First-principles data

At the DFT (PBE) level, Cu6Cs4Te5 (space group No. 157) (+2.4% equibiaxial strain in (11-20), other strain components zero) shows a theoretical bandgap of 1.90 eV.